{"formula": "amorphous Si₂₈B₆P₄O₇₅ (BPSG, 3 B : 2 P : 14 Si)", "case": "reaction Si-O + HCl → Si-Cl + H-O of one molecule with one Si-O bond, one site selected for a low-lying product, d(Si–O) = 1.6 Å, ∠Si–O–B = 140°, attacked Si with 4 O neighbors, leaving O with 1 B and 1 Si", "xc": "r²SCAN+rVV10", "remark": "this method missed its lab check on reaction energies; the glass is a bond-switching model", "reaction free energy ΔG (T = 25 °C, p = 1 bar for each gas) [eV]": 0.30, "reaction free energy ΔG (T = 400 °C, p = 1 bar for each gas) [eV]": 0.89, "reaction free energy ΔG (T = 900 °C, p = 1 bar for each gas) [eV]": 1.66}